Computed values

Calculations on a Ga atom (neighbours O at 1.81, 1.81 and 1.85 Å; nearest metal Zn at 2.62 Å; 2.45 Å from the defect) with the most spin in its sphere at an O vacancy holding one H (charge 0; as H on metal; the missing O was bonded to 3 In and 1 Ga; nearest metals In at 1.8 Å, In at 2.4 Å, Ga at 2.5 Å, In at 3.5 Å and In at 3.6 Å) in amorphous In-Ga-Zn oxide (In:Ga:Zn = 2:1:1) with LAK on r²SCAN geometries (remark: not checked against measurements; a learned potential made the glass; the isotropic part lacks core polarization; this form is never the stable one in HSE06) yield an isotropic ⁶⁹Ga hyperfine coupling of 992 MHz, a principal ⁶⁹Ga hyperfine value (smallest in size) of 923 MHz, a principal ⁶⁹Ga hyperfine value (middle in size) of 924 MHz and a principal ⁶⁹Ga hyperfine value (largest in size) of 1127 MHz.